{"compound": "RbKTeO3", "space_group": "P321", "method": "r²SCAN shifted to the HSE06 gap", "refractive index at long wavelengths": 1.72, "electronic permittivity": 2.94, "refractive index at 589 nm": 1.75, "birefringence at long wavelengths": 0.091, "birefringence at 589 nm": 0.104, "Abbe number": 29}
{"compound": "CdReO4Br", "space_group": "C2/m", "method": "r²SCAN shifted to the HSE06 gap", "refractive index at long wavelengths": 1.86, "electronic permittivity": 3.45, "refractive index at 589 nm": 1.91, "birefringence at long wavelengths": 0.055, "birefringence at 589 nm": 0.061, "Abbe number": 24}
{"compound": "CeTaV2O6", "space_group": "R3", "method": "r²SCAN+U shifted to the HSE06 gap", "refractive index at long wavelengths": 2.20, "electronic permittivity": 4.84, "refractive index at 589 nm": 2.31, "birefringence at long wavelengths": 0.060, "birefringence at 589 nm": 0.073, "Abbe number": 12}
{"compound": "Rb3Nd2SmO6", "space_group": "C2/m", "method": "r²SCAN shifted to the HSE06 gap", "refractive index at long wavelengths": 1.85, "electronic permittivity": 3.44, "refractive index at 589 nm": 1.89, "birefringence at long wavelengths": 0.079, "birefringence at 589 nm": 0.086, "Abbe number": 36}
{"compound": "Na4Er3InO8", "space_group": "R-3m", "method": "r²SCAN shifted to the HSE06 gap", "refractive index at long wavelengths": 1.82, "electronic permittivity": 3.30, "refractive index at 589 nm": 1.85, "birefringence at long wavelengths": 0.085, "birefringence at 589 nm": 0.092, "Abbe number": 38}
{"compound": "BeCoSi2O6", "space_group": "Ibam", "method": "r²SCAN+U shifted to the HSE06 gap", "refractive index at long wavelengths": 1.58, "electronic permittivity": 2.51, "refractive index at 589 nm": 1.60, "birefringence at long wavelengths": 0.038, "birefringence at 589 nm": 0.040, "Abbe number": 64}
{"compound": "BaLaAlS4", "space_group": "P2_1/m", "method": "r²SCAN+rVV10 shifted to the HSE06 gap", "refractive index at long wavelengths": 2.27, "electronic permittivity": 5.17, "refractive index at 589 nm": 2.38, "birefringence at long wavelengths": 0.053, "birefringence at 589 nm": 0.048, "Abbe number": 17}
{"compound": "beta-ReCl4", "space_group": "P2/c", "method": "r²SCAN+rVV10 shifted to the HSE06 gap", "refractive index at long wavelengths": 2.28, "electronic permittivity": 5.20, "refractive index at 589 nm": 2.50, "birefringence at long wavelengths": 0.340, "birefringence at 589 nm": 0.517, "onset of direct absorption at 1 per μm [eV]": 2.42}
{"compound": "C7H10O5", "space_group": "P21", "method": "r²SCAN+rVV10 shifted to the HSE06 gap", "refractive index at long wavelengths": 1.60, "electronic permittivity": 2.56, "refractive index at 589 nm": 1.61, "birefringence at long wavelengths": 0.028, "birefringence at 589 nm": 0.030, "Abbe number": 70}
{"compound": "CuTe2Br", "space_group": "P2_1/c", "method": "r²SCAN+rVV10 shifted to the HSE06 gap", "refractive index at long wavelengths": 3.04, "electronic permittivity": 9.24, "refractive index at 589 nm": 3.69, "birefringence at long wavelengths": 0.311, "birefringence at 589 nm": 0.364, "onset of direct absorption at 1 per μm [eV]": 1.65}
{"compound": "Cs2S2O6", "space_group": "P63mc", "method": "r²SCAN shifted to the HSE06 gap", "refractive index at long wavelengths": 1.60, "electronic permittivity": 2.55, "refractive index at 589 nm": 1.61, "birefringence at long wavelengths": 0.005, "birefringence at 589 nm": 0.001, "Abbe number": 58, "observed": "refractive index = 1.5438 (at 589 nm, along c)"}
{"compound": "FeBr3", "space_group": "P1", "method": "r²SCAN+U+rVV10 shifted to the HSE06 gap", "refractive index at long wavelengths": 2.03, "electronic permittivity": 4.12, "refractive index at 589 nm": 2.23, "birefringence at long wavelengths": 0.190, "birefringence at 589 nm": 0.307, "onset of direct absorption at 1 per μm [eV]": 2.69}
{"compound": "RbCmCl4", "space_group": "P-1", "method": "r²SCAN+rVV10 shifted to the HSE06 gap", "refractive index at long wavelengths": 1.73, "electronic permittivity": 2.99, "refractive index at 589 nm": 1.75, "birefringence at long wavelengths": 0.034, "birefringence at 589 nm": 0.036, "Abbe number": 49}
{"compound": "Sr2(PO4)Cl", "space_group": "Pbcm", "method": "r²SCAN shifted to the HSE06 gap", "refractive index at long wavelengths": 1.66, "electronic permittivity": 2.76, "refractive index at 589 nm": 1.68, "birefringence at long wavelengths": 0.017, "birefringence at 589 nm": 0.018, "Abbe number": 65}
{"compound": "UHIBr", "space_group": "R3m", "method": "r²SCAN+rVV10 shifted to the HSE06 gap", "refractive index at long wavelengths": 2.26, "electronic permittivity": 5.11, "refractive index at 589 nm": 2.49, "birefringence at long wavelengths": 0.158, "birefringence at 589 nm": 0.418, "onset of direct absorption at 1 per μm [eV]": 2.20}
{"compound": "Sc3Am(BO3)4", "space_group": "C2", "method": "r²SCAN shifted to the HSE06 gap", "refractive index at long wavelengths": 1.77, "electronic permittivity": 3.14, "refractive index at 589 nm": 1.79, "birefringence at long wavelengths": 0.062, "birefringence at 589 nm": 0.065, "Abbe number": 56}